Calculated properties

tetragonal HfNbCP [P4/mmm] by vdW-DF-cx => electronic density of states near the Fermi level (within about 0.4 eV) 0.448 states/eV per atom
trigonal ordered Mg0.125Zn0.875O [P3m1], point defect P(O) (site 7 of 8), 1 in 24 by DFT (PBE) (remark: doubtful: it includes the strain energy of another functional's geometry) => substitution energy E_sub 4.54 eV
trigonal Ti2HfCN2 [P3m1], point defect W(Hf), 1 in 4 by DFT (PBE) => substitution energy E_sub 2.47 eV
rhombohedral ordered AlTe0.5Se0.5 [R3m], 2D form, 4 layers by PBE+D3(BJ) => avg. NN distance r_NN 2.549 Å, separation of the outermost nuclei along the surface normal 29.91 Å, mean interlayer distance 8.297 Å